Within RPBE-D3//r2SCAN+rVV10, SiH3 on 2×1-reconstructed Si0.5Ge0.5(100) with both atoms of each dimer capped by one H (coverage 0.82 per nm², reacted: SiH4 (with H from the surface, unbound)) (remark: not checked against measurements; one random arrangement of the alloy; other products may be lower) is found to have an E_ads for reactive adsorption from the gas phase (negative if exothermic) of -1.10 eV. Within RPBE-D3//r2SCAN+rVV10, N2O on the bare p(2×2)-reconstructed Si(100) surface with buckled dimers (coverage 0.85 per nm², reacted: split into N2 (unbound) and O (on Si), 1 N-O bond opened) (remark: the same calculation in r2SCAN+rVV10 missed its lab check; other products may be lower) is found to have an E_ads for reactive adsorption from the gas phase (negative if exothermic) of -3.75 eV. Hf(NEtMe)4 adsorbed on α-quartz SiO2(0001) with 9.7 geminal silanols per nm² (coverage 0.70 per nm², reacted: HfC12H33N4 (with H from the surface, on O), 1 C-H bond opened and 1 N-H bond formed) was studied in RPBE-D3//r2SCAN+rVV10 (remark: the same calculation in r2SCAN+rVV10 missed its lab check; other products may be lower), where its E_ads for reactive adsorption from the gas phase (negative if exothermic) equals -1.74 eV. ClF3 adsorbed at the bare (010) face of β-Ga2O3 (coverage 0.73 per nm², reacted: split into Cl (on O) and 3 × F (on Ga), 3 Cl-F bonds opened) was studied in r2SCAN+rVV10 (remark: not checked against measurements; the surface is metastable, as it has a lower form; other products may be lower), where its E_ads for reactive adsorption from the gas phase (negative if exothermic) equals -6.55 eV. SF4 adsorbed at the bare (0001) face of α-Al2O3 (coverage 0.73 per nm², reacted: split into SF3 (on O) and F (on Al), 1 S-F bond opened) was studied in r2SCAN+rVV10 (remark: not checked against measurements; other products may be lower), where its E_ads for reactive adsorption from the gas phase (negative if exothermic) equals -2.05 eV. adsorbed H2O2 on bare Co(0001) (coverage 1.19 per nm², reacted: split into 2 × OH (on Co), 1 O-O bond opened) was studied in RPBE (remark: the same calculation in r2SCAN+rVV10 missed its lab check; other products may be lower), where its E_ads for reactive adsorption from the gas phase (negative if exothermic) equals -3.57 eV. SiH4 adsorbed on bare monoclinic ZrO2(-111) (coverage 0.75 per nm², reacted: split into SiH3 (on O) and H (on Zr), 1 Si-H bond opened) was studied in RPBE-D3//r2SCAN+rVV10 (remark: not checked against measurements; other products may be lower), where its E_ads for reactive adsorption from the gas phase (negative if exothermic) equals -0.46 eV. adsorbed SiH4 on bare Mo(110) (coverage 0.89 per nm², reacted: split into SiH (on Mo) and 3 × H (on Mo), 3 Si-H bonds opened) was studied in vdW-DF2 (remark: the same calculation in r2SCAN+rVV10 missed its lab check; other products may be lower), where its E_ads for reactive adsorption from the gas phase (negative if exothermic) equals -2.02 eV. Within r2SCAN+rVV10, AlMe3 adsorbed on bare wurtzite ZnO(10-10) (coverage 0.75 per nm², reacted: split into AlC2H6 (on O and Zn) and CH3 (on Zn), 1 Al-C bond opened) (remark: not checked against measurements; counts from the monomer, though the vapour can be largely dimers; other products may be lower) is found to have an E_ads for reactive adsorption from the gas phase (negative if exothermic) of -2.85 eV. CF2 adsorbed on bare Ta(110) (coverage 0.81 per nm², reacted: split into CF (on Ta) and F (on Ta), 1 C-F bond opened) was studied in vdW-DF2 (remark: the same calculation in r2SCAN+rVV10 missed its lab check; other products may be lower), where its E_ads for reactive adsorption from the gas phase (negative if exothermic) equals -5.30 eV. Within RPBE-D3//r2SCAN+rVV10, SiF4 adsorbed on amorphous Si3N4 with 4.3 NH2 and 4.3 NH per nm² (coverage 0.86 per nm², reacted: split into SiF3 (on N) and F (on Si), 1 Si-F bond opened) (remark: not checked against measurements; one small patch, and a learned potential made the glass; the surface is metastable, as it has a lower form; other products may be lower) is found to have an E_ads for reactive adsorption from the gas phase (negative if exothermic) of -1.07 eV. CF2 adsorbed on hydroxylated monoclinic HfO2(-111), with 2.3 terminal OH, 2.3 bridging OH and 2.3 H2O per nm² (coverage 0.76 per nm², reacted: split into CF (on O) and F (on Hf), 1 C-F bond opened) was studied in RPBE-D3//r2SCAN+rVV10 (remark: not checked against measurements; other products may be lower), where its E_ads for reactive adsorption from the gas phase (negative if exothermic) equals -1.82 eV.